Simulation summary

amorphous Ga-Zn oxide (Ga:Zn = 1:2), O atom (bonded to 1 Ga and 3 Zn at 1.88 to 2.05 Å), defect-free, quenched sample 2 by LAK on r2SCAN geometries (remark: such values missed their lab check; a learned potential made the glass; the sign means little, as η is near 1) -> ¹⁷O NMR quadrupolar coupling parameter C_Q 2.25 MHz
wurtzite ZnO (P6_3mc), Mg–vacancy complex (Mg_Zn–V_Zn), charge +1, spin 3/2, about Cs symmetry, nucleus: Zn with 4 O at 1.94 to 2.00 Å, 2.0 Å from the atom with the most spin, mean of 2 alike, the lower in isotropic coupling's size of 2 such by HSE06 (remark: the isotropic part lacks core polarization) -> isotropic hyperfine coupling constant of ⁶⁷Zn -6.29 MHz, ⁶⁷Zn dipolar hyperfine coupling T (A∥ = a_iso + 2T) -0.61 MHz
HfO2 (amorphous, 6.7 surface OH per nm²), Sn atom (bonded to 4 N, and to O of the surface) of intact adsorbed Sn(NMe2)4, coverage = 0.84/nm2 by HSE06 ΔSCF on r2SCAN+rVV10 geometries (remark: its lab check passed, but had no case like this; one small patch, and a learned potential made the glass; its calibration, in a metal, may not carry over; at best metastable, as a reacted form is lower; a bond of the surface opens) -> Sn 3d5/2 BE (vs. E_vac of the adsorbate-free surface, one-point calibration to experiment) 491.23 eV
HfAl2O5 with an amorphous structure, one H2O molecule by rev-vdW-DF2 on r2SCAN+rVV10 geometries (remark: not checked against measurements; a learned potential made the glass; for the intact gas, which may also react with the glass; in some cells counted from a lower form of the glass) -> binding energy at the deepest site in the host (free gas as zero, negative if bound, median across 5 cells) -0.31 eV
the gas-phase dissociation Ta(NH2) → Ta + NH2 by r2SCAN-D4//ωB97X-D3(BJ) (remark: not checked against measurements; an atom's spin-orbit lowering may be too small) -> D_0 4.12 eV
amorphous Si3N4 with 4.3 NH2 and 4.3 NH per nm², reaction Mo(CO)6 → MoC6O6(NH2)* (in which the surface's Si-N bond parts, with what it took from the surface in brackets) at a full inhibitor layer of methanesulfonic acid (bound by MeSO3H + NH2* → CH3SO3* + NH3; 3.4 per nm²), 1.16 nm² cell by ωB97M-V//r2SCAN+rVV10 (remark: not checked against measurements; its edge-sharing tetrahedra may be unusually reactive; one patch of a glass that a learned potential made; the slab has a lower form) -> reaction energy to the adsorbed products, relative to the separated reactants 0.32 eV
SrHfO3 perovskite, +2% biaxial strain in the (001) film plane, Pnma symmetry, axes of the pseudocubic cell with a ≤ b by LDA (remark: the same calculation in r2SCAN+rVV10 missed its lab check; r2SCAN+rVV10 missed a lab check of how strain shifts anatase's soft mode) -> soft TO mode frequency for E ∥ a 121 cm^-1, polar soft-mode frequency ωSM along b 121 cm^-1, soft TO mode frequency for E ∥ c 121 cm^-1, soft-mode dielectric strength normalised to the sum over all polar phonons (E ∥ a) 0.25, fraction of the b-axis ionic permittivity due to the soft mode 0.25, fraction of the c-axis ionic permittivity due to the soft mode 0.31
zircon-type HfSiO4, Ru at the Hf position by r2SCAN (remark: the spin is unsure) -> local magnetic moment on the Ru atom in charge state -1, within its PAW sphere 3.99 μB